Q: What does PET-OMat-S (machine-learned potential) give for AlN₄Sc₂Y (Cmmm) (+2.4% equibiaxial strain in (010))?
A: The energy relative to the unstrained cell is 11.35 meV/atom and the mean in-plane stress, positive in tension is 6.112 GPa.

Task: estimate the r²SCAN result for tungsten dinitride (WN₂) (P-6m2) (-1.2% equibiaxial strain in (10-10)).
Answer: energy relative to the unstrained cell 7.890 meV/atom and mean in-plane stress, positive in tension -11.26 GPa

Task: estimate the TM result for InAl3P3As (Pmm2) (+1.5% biaxial strain in the (001) plane).
Answer: energy relative to the unstrained cell 3.280 meV/atom and mean in-plane stress, positive in tension 1.599 GPa

Q: What does PET-MAD-S 1.6+D3(BJ) (machine-learned potential) give for ordered Ga₀.₅Al₀.₅N (P4/mmm) (-1.5% [100] uniaxial strain)?
A: The energy relative to the unstrained cell is 3.086 meV/atom and the uniaxial stress, positive in tension is -7.699 GPa.